Simulation summary

[PBEsol] ZrSnS2TeSe, two-dimensional (2D) nanosheet (remark: doubtful): WF = 5.51 eV
[PBEsol] orthorhombic ordered Sc0.75In0.25N (Cmmm, #65), neutral N vacancy (next to 2 In and 4 Sc), 32-atom supercell, referenced to the pure elements: E_form = 2.43 eV
[r2SCAN+D3(BJ)] monoclinic BiSbTe3 (C2/m, #12), two-dimensional (2D) nanosheet, 2-layer: calculated smallest direct gap = 0.639 eV
[LDA] orthorhombic TiAl2 (Cmmm, #65), (010) surface, 6.0 Å thin film: WF = 4.47 eV
[revPBE] orthorhombic rhodium ditelluride (Pnnm, #58), (100) surface, 8.1 Å thin film: average DOS within approximately ±0.2 eV of the Fermi level = 0.638 states/eV per atom
[LDA] tetragonal perovskite SRO (I4/mcm, #140): magnetic moment = 0.26 Bohr magnetons per atom; vs experimental value: SrRuO3 (orthorhombic): saturation moment per atom 0.28 μB (low temperature)
[PBE0] rhombohedral ordered Sc0.6In0.4N (R-3m, #166): calculated largest Eg near the Fermi energy = 3.068 eV, calculated electronic gap between occupied and empty levels = 3.068 eV
[r2SCAN] ilmenite NaSbO3 (R-3), (11-20) surface, 8.0 Å film: E_surf = 1.28 J/m2
[SevenNet-0 (machine-learned potential)] monoclinic Rh3Co4Ru5 (C2, #5): polycrystalline transverse sound velocity = 2.001 km s⁻¹, θD^el = 286.3 K
[PBE+D3(BJ)] monoclinic Al2PCl2Br (P2/m, #10), Zr-for-Al substitution (next to 2 Br, 1 Cl and 1 P), 1/8 substitution: cell parameter a = 6.932 angstrom, length of lattice vector b = 3.776 angstrom, unit-cell edge length c = 12.52 angstrom, mean dopant–neighbour distance over the 4 closest atoms = 2.553 angstrom, lattice volume change on a per-atom basis = 1.359 %
[optB88-vdW] ordered Ga0.5Al0.5Te, neutral Ga antisite on the Te site (next to 3 Ga) in a sheet, 36-atom simulation cell, biaxially strained in-plane by -0.8% (remark: doubtful): total spin moment ms of the cell = 0.955 μB
[LDA] trigonal CdMg3Zn2Se6 (P3m1, #156): volume = 24.3 Å³ per atom